Computed values

Mg2SiGeBi4 (I-4) by DFT (PBEsol) → formation energy per atom 0.1 eV/atom
ordered HfSn0.5Ge0.5O4 (C222, #21) by r²SCAN+D3(BJ) (remark: doubtful: it includes the strain energy of another functional's geometry) → formation energy per atom -2.7 eV/atom